Crystal & Space group & System & observed & Theory & Remark & Result \\
\hline
Ti$_{4}$Ni$_{4}$In$_{2}$BiSb & I$\bar{4}$, no. 82 & -1.5% biaxial strain parallel to (001) & - & HSE06 & without LO-TO splitting & top zone-centre optical mode 280 cm⁻¹ \\
Tl3VSe4 & I-43m & - & - & r²SCAN & - & volume per atom 30 Å³/atom \\
Mo$_{2}$GaC & R3m, no. 160 & - & Mo2GaC (P63/mmc): density 8.79 g/cm³ (theoretical density from lattice parameters) & r²SCAN & - & length of lattice vector a 3.022 Å; lattice constant c 19.93 Å; density 8.649 g cm⁻³; mean NN distance 2.270 Å; min. NN distance for Mo 2.113 Å \\
HfTiLi$_{2}$ & P4mm, no. 99 & - & - & HSE06 & doubtful: it includes the strain energy of another functional's geometry & formation energy 0.1 eV per atom \\
AgSnSb & F$\bar{4}$3m, no. 216 & - & - & r²SCAN & without LO-TO splitting & top zone-centre optical mode 104 cm⁻¹ \\
CaCuP & P6$_{3}$/mmc, no. 194 & - & - & PET-OMat-S (machine-learned potential) & - & lowest optical phonon frequency at Γ (imaginary shown as negative) 98.05 cm⁻¹ \\
PbBrI & P2$_{1}$/m, no. 11 & -1% biaxial strain parallel to (100) & - & r²SCAN+rVV10 & - & d$_{max}$ from Pb to its first coordination shell 3.222 Å; relative change in the (100) interplanar spacing 1.079 % \\
Nb$_{2}$PtPd & I4/mmm, no. 139 & - & - & PET-OMat-S (machine-learned potential) & - & lowest optical phonon frequency at Γ (imaginary shown as negative) 113.5 cm⁻¹ \\
Cd$_{4}$SnSe$_{5}$ & Imm2, no. 44 & - & - & HSE06 & - & formation energy -0.6 eV per atom \\
SbCoF$_{6}$ & R$\bar{3}$, no. 148 & - & - & PET-OMat-S (machine-learned potential) & without LO-TO splitting & top zone-centre optical mode 492 cm⁻¹ \\
Sc$_{2}$In$_{2}$Se$_{5}$S & Cm, no. 8 & keeping the Y$_{2}$In$_{2}$Se$_{5}$S lattice & - & r²SCAN+D3(BJ) & without LO-TO splitting & top zone-centre optical mode 280 cm⁻¹ \\
La$_{2}$PtCu$_{3}$ & Pmm2, no. 25 & - & - & PBEsol & - & volume per atom 20 Å³/atom \\
Rb$_{2}$NaInI$_{3}$Cl & Pm, no. 6 & - & - & HSE06 & - & calculated band gap 3.5 eV \\
LaTi2Si4 & I4/mmm & on the lattice of LaTi2Ga4 & - & SCAN & - & N(E) within ~0.2 eV of E$_{F}$ 0.451 states/eV per atom \\
GaPS2Se2 & P1 & - & - & MN12-SX & - & calculated band gap 3.0 eV \\
LaMgNi$_{2}$Ga$_{2}$ & P$\bar{3}$m1, no. 164 & at 3 GPa & - & AM05 & - & calculated band gap 0.0 eV \\
InNbO$_{4}$ & I$\bar{4}$m2, no. 119 & - & - & M06-SX & - & calculated band gap 3.9 eV \\
Hg$_{4}$ZnSe$_{5}$ & R3m, no. 160 & - & - & PBEsol & - & formation energy -0.3 eV per atom \\
NaGaSiO4 & I-4 & - & - & PET-OMAD-S (machine-learned potential) & without LO-TO splitting & top zone-centre optical mode 899 cm⁻¹ \\
TiGeO$_{4}$ & Cmmm, no. 65 & keeping the HfGeO$_{4}$ lattice & - & PBEsol & without LO-TO splitting & top zone-centre optical mode 690 cm⁻¹ \\
SrMg$_{2}$In$_{2}$ & I4/mmm, no. 139 & - & - & r²SCAN & - & formation energy -0.3 eV per atom \\
TaMo$_{2}$WN$_{2}$ & P4mm, no. 99 & - & - & HSE06 & - & N(E) within ~0.4 eV of E$_{F}$ 0.276 states/eV per atom \\
GeSi$_{2}$ & Imma, no. 74 & uniaxial strain ∥ [010]: +1% & - & revTPSS & - & volume per atom 21 Å³/atom \\
CsRbTlInO$_{4}$ & P2/m, no. 10 & - & - & MACE-MPA-0 (machine-learned potential) & - & bulk modulus B$_{0}$ 74 GPa \\